Q: What does ωB97M-V//r²SCAN+rVV10 give for (di-sec-butylamino)silane adsorbed on hydroxylated α-Al2O3(0001), with 15.3 bridging OH per nm² (coverage 0.73 per nm², intact) (remark: not checked against measurements)?
A: The energy of adsorption, negative when adsorption is favorable is -0.91 eV.

Task: estimate the r²SCAN+rVV10//rev-vdW-DF2 result for CH₂NH(ads) on NiSi₂(111) with Si termination (remark: the same calculation in rev-vdW-DF2 missed its lab check).
Answer: Ead (negative = bound) -1.57 eV and E_f [CH₄(g)/NH₃(g)/H₂(g) reference] 1.11 eV

Q: What does HSE06-D3//r²SCAN+rVV10 give for AlMe3 adsorbed on bare GaN(10-10) (coverage 1.01 per nm², intact) (remark: not checked against measurements; partly dissociated, with a bond stretched by over 18%; counts from the monomer, though the vapour can be largely dimers; at best metastable, as a reacted form is lower in r2SCAN+rVV10)?
A: The energy of adsorption, negative when adsorption is favorable is -2.60 eV.

Q: What does rev-vdW-DF2 give for CpH adsorbed on Al-terminated θ-CuAl2(001) (remark: this method missed its lab check)?
A: The Ead (negative = bound) is -1.52 eV and the formation energy relative to CH₄(g) and H₂(g) is 4.48 eV.

Task: estimate the HSE06-D3//r²SCAN+rVV10 result for SiH2I2 adsorbed on bare Si(100), with buckled dimers (p(2×2)) (coverage 0.85 per nm², intact) (remark: the same calculation in r2SCAN+rVV10 missed its lab check; at best metastable, as a reacted form is lower in r2SCAN+rVV10).
Answer: energy of adsorption, negative when adsorption is favorable -1.13 eV

Q: What does vdW-DF2 give for PCl₃ adsorbed on the clean Cu(111) surface (coverage 1.14 per nm², intact) (remark: the same calculation in r2SCAN+rVV10 missed its lab check; at best metastable, as a reacted form is lower in r2SCAN+rVV10)?
A: The energy of adsorption, negative when adsorption is favorable is -0.50 eV.

Task: estimate the r²SCAN+rVV10//rev-vdW-DF2 result for C₆H₆ adsorbed on the Si-terminated (101̄1) surface of hexagonal MoSi₂ (remark: the same calculation in rev-vdW-DF2 missed its lab check).
Answer: Ead (negative = bound) -0.51 eV and formation energy relative to CH₄(g) and H₂(g) 6.76 eV

Q: What does HSE06-D3//r²SCAN+rVV10 give for AlF₃ adsorbed on hydroxylated α-cristobalite SiO₂(101) with 4.9 single Si–OH groups per nm² (coverage 0.61 per nm², intact) (remark: the same calculation in r2SCAN+rVV10 missed its lab check; counts from the monomer, though the vapour can be largely dimers)?
A: The energy of adsorption, negative when adsorption is favorable is -1.92 eV.